Computed values

La2BaSe3 [P-3m1], [11-20]–[0001] shear strain: +2.4% by HSE06 -> electronic DOS in a window of about ±0.2 eV centered on the Fermi energy 0.313 states/eV per atom, strain energy per atom 2.581 meV per atom, shear stress 1.134 GPa